Sc7CI12 (No. 146) | r2SCAN+rVV10 | shear modulus G: 16.4 GPa | Young's modulus: 39.4 GPa | ν: 0.20 | ρ: 4.96 g/cm^3 | bulk modulus B: 21.8 GPa | universal anisotropic index: 0.28
Li4HgSb2 (No. 166) | r2SCAN+rVV10 | basal-plane hole effective mass: 0.46 m_0 | c-axis hole effective mass: 0.91 m_0
Sc5Ir4In (No. 123) | DFT (r2SCAN) | DOS(E_F): 0.23 per eV per atom
CuInZrTe3 (No. 63) | r2SCAN+rVV10 | elastic modulus c44: 5.8 GPa | elastic modulus c55: 24.2 GPa | elastic modulus c66: 33.0 GPa
CaYSeS (R3m) | DFT (r2SCAN) | shear modulus G: 47.4 GPa | Young's modulus: 117 GPa | ν: 0.23 | ρ: 4.28 g/cm^3 | bulk modulus B: 72.4 GPa | universal anisotropic index: 0.84
RbKPuCl6 (No. 163) | r2SCAN+rVV10 | formation energy: -2.24 eV atom⁻¹
C8H12O4 (No. 2) | r2SCAN+rVV10 | conduction-band density-of-states effective mass: 8.1 m_0 | effective conduction band density of states (300 K): 5.7e+20 per cm³ | ΔE to next CB: 0.48 eV | m_h: 2.9 m_0 | DOS effective mass m*_DOS (holes): 5.3 m_0 | N_v at 300 K: 3.1e+20 per cm³
CeInCl4 (No. 15) | r2SCAN+U | average Bader charge of Ce: 2.12 e | average Bader charge of In: 0.81 e | average Bader charge of Cl: -0.73 e
NaCe2Br6 (No. 162) | r2SCAN+U | conduction-band density-of-states effective mass: 9.2 m_0 | effective conduction band density of states (300 K): 7e+20 per cm³ | energy of the next same-spin conduction band above the lowest conduction band: 0.18 eV | opposite-spin CB edge relative to the overall CB minimum: 0.47 eV | DOS effective mass m*_DOS (holes): 16 m_0 | N_v at 300 K: 1.6e+21 per cm³
Ta7Nb2Pd (No. 2) | DFT (r2SCAN) | unscreened Drude plasma energy: 4.98 eV | smallest principal Drude plasma energy ħω_p: 3.73 eV | lowest plasmon frequency: 21.74 eV | −Re(ε)/Im(ε) at a wavelength of 633 nm: 0.50 | solar energy absorption of an opaque layer: 32 % | visible light transmission (VLT) through a 10 nm film: 25 %
Hf2NiP2 (P63/mmc) | DFT (r2SCAN) | elastic modulus c11: 322 GPa | elastic modulus c12: 133 GPa | elastic modulus c13: 124 GPa | elastic modulus c33: 221 GPa | elastic modulus c44: 114 GPa
Mg2Pd2Sn (No. 127) | DFT (r2SCAN) | palladium 4d density of states at the Fermi energy per eV per palladium atom: 0.15 | tin 5s density of states at the Fermi energy per eV per tin atom: 0.067 | tin 5p density of states at the Fermi energy per eV per tin atom: 0.59
graftonite-type Mn3(PO4)2 | r2SCAN+U | conduction-band effective mass: 0.48 m_0
BaIrSnGe2 (I4mm) | DFT (r2SCAN) | interband ε_2 at 0.5 eV: 43 | interband ε_2 at 0.75 eV: 44 | interband ε_2 at 1 eV: 50 | interband ε_2 at 1.25 eV: 36 | interband ε_2 at 1.5 eV: 25 | interband ε_2 at 2 eV: 11
In2Ga3Bi (C2/m) | DFT (r2SCAN) | volume-normalized absorption cross section of a small nanosphere in water (400–700 nm): 8.4 μm²/μm³ | volume-normalized absorption cross section of a small nanosphere in water (700–1350 nm): 2.5 μm²/μm³
YH3 (No. 165) | DFT (r2SCAN) | elastic modulus c11: 191 GPa | elastic modulus c12: 54.0 GPa | elastic modulus c13: 19.9 GPa | elastic modulus c33: 174 GPa | elastic modulus c44: 40.3 GPa | elastic modulus c14: -1.5 GPa
LuOCl (R-3m) | r2SCAN+rVV10 | energy above the ground-state hull: 0.0 meV/atom | cohesive energy E_c: 6.37 eV atom⁻¹ | ρ: 6.93 g/cm^3
CaHf4N6 (No. 63) | DFT (r2SCAN) | shear modulus G: 117 GPa | Young's modulus: 292 GPa | ν: 0.25 | ρ: 10 g/cm^3 | bulk modulus B: 193 GPa | universal anisotropic index: 0.47
LiThAlSi2 (No. 119) | DFT (r2SCAN) | modulus of the thorium nuclear quadrupole coupling e²Qq/h: 1689 MHz | highest Th NQR frequency: 507 MHz | principal EFG component V_zz at the Al site: -0.13 ×10²¹ V/m² | quadrupole asymmetry parameter for aluminum: 0.00 | modulus of the aluminum nuclear quadrupole coupling e²Qq/h: 0.465 MHz | highest Al NQR frequency: 0.139 MHz
Si2Te (Cmcm) | r2SCAN+rVV10 | unscreened plasma frequency: 1.05 eV | Fermi-surface rms average of v_F: 3.94 ×10⁵ m/s | electrical resistivity times electron MFP: 189 ×10⁻¹⁶ Ω m² | ω_p,min: 0.67 eV | maximum plasma frequency: 1.54 eV | ρ × λ (best axis): 97.8 ×10⁻¹⁶ Ω m²
Ti4Pd3Pt (No. 47) | DFT (r2SCAN) | computed bandgap: 0.00 eV
Ti4TaCo (No. 65) | DFT (r2SCAN) | volume-normalized absorption cross section of a small nanosphere in water (400–700 nm): 12 μm²/μm³ | volume-normalized absorption cross section of a small nanosphere in water (700–1350 nm): 5.0 μm²/μm³
ZrSn (No. 62) | hybrid DFT (HSE06) | computed bandgap: 0.00 eV
Mo3SCl7 (No. 8) | r2SCAN+U+rVV10 | DOS effective mass m*_DOS (holes): 4.0 m_0 | N_v at 300 K: 2e+20 per cm³ | valence-band separation E_v1 − E_v2 within the VBM spin channel: 0.04 eV